Simulation summary

Q: What does r2SCAN on HSE06 geometries give for a vacancy of O next to a vacancy of O in monoclinic ZrO2 in P21/c (charge -1, spin 1/2, on the O site with 4 Zr at a mean 2.21 Å and the O site with 4 Zr at a mean 2.21 Å, about Ci symmetry, nucleus: Zr with 5 O at 2.06 to 2.26 Å, with the most spin, mean of 2 alike) (remark: not checked against measurements; the sign means little, as η is near 1)?
A: The ⁹¹Zr quadrupole coupling constant C$_{Q}$ is -24.4 MHz.